First-principles data

With PBEsol, we obtain for Pb3Sn2Se4Te in R3m an elastic tensor component C44 of 48.41 GPa, a Voigt-Reuss-Hill Poisson ratio ν_VRH of 0.257, an isotropic aggregate V_P of 3.485 km s⁻¹, a transverse elastic wave velocity in the polycrystal of 1.994 km s⁻¹ and an elastic Debye temperature θ_D of 216.0 K.
Calculations on ScAu2Zn in P4/mmm with MACE-MPA-0 (machine-learned potential) yield an elastic tensor component C44 of 37.42 GPa, a Voigt-Reuss-Hill Poisson ratio ν_VRH of 0.363, an isotropic aggregate V_P of 3.380 km s⁻¹, a transverse elastic wave velocity in the polycrystal of 1.565 km s⁻¹ and an elastic Debye temperature θ_D of 201.3 K.
Calculations on NiAg2Sn2 in P-6m2 with PET-OMat-S (machine-learned potential) yield an elastic tensor component C44 of 30.10 GPa, a Voigt-Reuss-Hill Poisson ratio ν_VRH of 0.327, an isotropic aggregate V_P of 3.838 km s⁻¹, a transverse elastic wave velocity in the polycrystal of 1.945 km s⁻¹ and an elastic Debye temperature θ_D of 240.8 K.
With PBEsol, we obtain for HgCd3S2Te2 in P3m1 an elastic tensor component C44 of 11.57 GPa, a Voigt-Reuss-Hill Poisson ratio ν_VRH of 0.369, an isotropic aggregate V_P of 3.330 km s⁻¹, a transverse elastic wave velocity in the polycrystal of 1.519 km s⁻¹ and an elastic Debye temperature θ_D of 165.1 K.
Calculations on CuAuZnGeTe4 in I-4 with PET-MAD-S 1.6 (machine-learned potential) yield an elastic tensor component C44 of 25.19 GPa, a Voigt-Reuss-Hill Poisson ratio ν_VRH of 0.343, an isotropic aggregate V_P of 3.428 km s⁻¹, a transverse elastic wave velocity in the polycrystal of 1.675 km s⁻¹ and an elastic Debye temperature θ_D of 183.2 K.
With MACE-MPA-0 (machine-learned potential), we obtain for LiNaSO4 in I-4 an elastic tensor component C44 of 14.49 GPa, a Voigt-Reuss-Hill Poisson ratio ν_VRH of 0.337, an isotropic aggregate V_P of 5.117 km s⁻¹, a transverse elastic wave velocity in the polycrystal of 2.537 km s⁻¹ and an elastic Debye temperature θ_D of 350.4 K.
With SevenNet-0 (machine-learned potential), we obtain for Sr2H2O2ClBr in P3m1 an elastic tensor component C44 of 9.45 GPa, a Voigt-Reuss-Hill Poisson ratio ν_VRH of 0.313, an isotropic aggregate V_P of 3.854 km s⁻¹, a transverse elastic wave velocity in the polycrystal of 2.010 km s⁻¹ and an elastic Debye temperature θ_D of 246.3 K.
Calculations on Cs3K2AuSb2 in R-3m with PET-MAD-S 1.6+D3(BJ) (machine-learned potential) yield an elastic tensor component C44 of 5.08 GPa, a Voigt-Reuss-Hill Poisson ratio ν_VRH of 0.288, an isotropic aggregate V_P of 2.439 km s⁻¹, a transverse elastic wave velocity in the polycrystal of 1.330 km s⁻¹ and an elastic Debye temperature θ_D of 129.5 K.
Calculations on Ba3Cd3SbAs2H3 in R3 with PET-OMAD-S (machine-learned potential) yield an elastic tensor component C44 of 29.06 GPa, a Voigt-Reuss-Hill Poisson ratio ν_VRH of 0.250, an isotropic aggregate V_P of 3.439 km s⁻¹, a transverse elastic wave velocity in the polycrystal of 1.985 km s⁻¹ and an elastic Debye temperature θ_D of 229.8 K.
With HSE06, we obtain for NaLaLi2Cl6 in R3 an elastic tensor component C44 of 7.80 GPa, a max. Γ phonon freq. (computed cell) of 264.2 cm⁻¹, a Voigt-Reuss-Hill Poisson ratio ν_VRH of 0.288, an isotropic aggregate V_P of 3.354 km s⁻¹, a transverse elastic wave velocity in the polycrystal of 1.830 km s⁻¹ and an elastic Debye temperature θ_D of 209.3 K.
With r2SCAN, we obtain for TaWCr2 in Fm-3m an elastic tensor component C44 of 82.19 GPa, a Voigt-Reuss-Hill Poisson ratio ν_VRH of 0.324, an isotropic aggregate V_P of 5.471 km s⁻¹, a transverse elastic wave velocity in the polycrystal of 2.791 km s⁻¹ and an elastic Debye temperature θ_D of 385.4 K.
Calculations on Y2GeS in R-3m with PET-OMat-S (machine-learned potential) yield an elastic tensor component C44 of 57.59 GPa, a Voigt-Reuss-Hill Poisson ratio ν_VRH of 0.268, an isotropic aggregate V_P of 4.925 km s⁻¹, a transverse elastic wave velocity in the polycrystal of 2.774 km s⁻¹ and an elastic Debye temperature θ_D of 320.6 K.
With PET-MAD-S 1.6 (machine-learned potential), we obtain for ordered Ba0.5Sr0.5F in R-3m an elastic tensor component C44 of 18.14 GPa, a Voigt-Reuss-Hill Poisson ratio ν_VRH of 0.265, an isotropic aggregate V_P of 4.007 km s⁻¹, a transverse elastic wave velocity in the polycrystal of 2.264 km s⁻¹ and an elastic Debye temperature θ_D of 245.7 K.
With PET-OMat-S (machine-learned potential), we obtain for Ti2PdFeZn2In2 in P-4m2 an elastic tensor component C44 of 58.87 GPa, a Voigt-Reuss-Hill Poisson ratio ν_VRH of 0.379, an isotropic aggregate V_P of 4.401 km s⁻¹, a transverse elastic wave velocity in the polycrystal of 1.945 km s⁻¹ and an elastic Debye temperature θ_D of 258.7 K.
With PET-OMAD-S+D3(BJ) (machine-learned potential), we obtain for BiAlSe3 in R3m an elastic tensor component C44 of 24.35 GPa and a Voigt-Reuss-Hill Poisson ratio ν_VRH of 0.287.
With LDA, we obtain for ZrIrBi in F-43m an elastic tensor component C44 of 63.65 GPa, a Voigt-Reuss-Hill Poisson ratio ν_VRH of 0.320, an isotropic aggregate V_P of 4.357 km s⁻¹, a transverse elastic wave velocity in the polycrystal of 2.240 km s⁻¹ and an elastic Debye temperature θ_D of 269.4 K.